Within DFT-PBEsol, Al2MgSe2S2 (space group C2, no. 5) is found to have a hole effective mass mh* harmonically averaged over directions of 1.097 m_e, a Hill shear modulus of 19.20 GPa, a polycrystalline Young's modulus (Hill) of 49.92 GPa, a VRH Poisson's ratio of 0.300 and a polycrystalline longitudinal elastic wave velocity vl of 4.663 km/s. LaY2O4I (space group P4/mmm) was studied in DFT (r2SCAN) (remark: doubtful), where its hole effective mass mh* harmonically averaged over directions equals 1.477 m_e. Within DFT (r2SCAN), Y2S3 (space group Fddd) is found to have a hole effective mass mh* harmonically averaged over directions of 0.673 m_e. Sn3S5Te (space group P31m, no. 157) was studied in HSE03 (remark: doubtful), where its hole effective mass mh* harmonically averaged over directions equals 0.913 m_e. Within DFT (r2SCAN), Ca5O4Se (space group C2/m, no. 12) (remark: doubtful) is found to have a hole effective mass mh* harmonically averaged over directions of 0.596 m_e. SnCdBeO4 (space group P-42_1m, no. 113) was studied in DFT (r2SCAN), where its hole effective mass mh* harmonically averaged over directions equals 0.738 m_e and its ΔE vs. I-4 order equals 137.5 meV/atom. NbLiO2 (space group P6_3/mmc, no. 194) (under uniaxial strain of -3.6% in the [11-20] direction) was studied in DFT (r2SCAN), where its hole effective mass mh* harmonically averaged over directions equals 0.719 m_e, its elastic strain energy equals 17.65 meV/atom and its uniaxial stress (tension positive) equals -16.61 GPa. Within AK13, MnLi2SiSe4 (space group I-42m, no. 121) (remark: doubtful) is found to have a hole effective mass mh* harmonically averaged over directions of 2.196 m_e. C7H5P (space group Pc, no. 7) (under uniaxial strain of -0.5% in the [010] direction) was studied in r2SCAN+D3(BJ) (remark: doubtful), where its hole effective mass mh* harmonically averaged over directions equals 2.693 m_e. Ga2SSe2 (space group C2/m, no. 12) was studied in AM05 (remark: doubtful: the gap is so narrow that the bands may be inverted), where its hole effective mass mh* harmonically averaged over directions equals 0.525 m_e. PbB2Se4 (space group I422, no. 97) was studied in WC (remark: doubtful), where its hole effective mass mh* harmonically averaged over directions equals 0.411 m_e. Within rev-vdW-DF2, Bi2CdS4 (space group R-3m, no. 166) (under uniaxial strain of -1.5% in the [1-100] direction) is found to have a hole effective mass mh* harmonically averaged over directions of 0.905 m_e, an elastic strain energy of 1.292 meV/atom and a uniaxial stress (tension positive) of -1.073 GPa.